Computed values

formula  space group  case  theory  result
C12H14N4O6Zn  P-1  at 1 GPa  r2SCAN+D4  theoretical electronic band gap 2.66 eV
MnPtSe3S  Pm  spins parallel  TASK  total magnetic moment per atom 0.51 μ_B/atom